DFT (PBE) gives a (11-20)-oriented surface of ordered Na₁.₅Li₁.₅Bi (space group P-6m2, no. 187) (film thickness 5.2 Å) a theoretical lowest direct bandgap of 0.413 eV.

HSE06@PBE gives a (100)-oriented surface of ordered Ga₀.₂Al₀.₈As (space group Imm2, no. 44) (film thickness 4.0 Å) a theoretical lowest direct bandgap of 2.535 eV.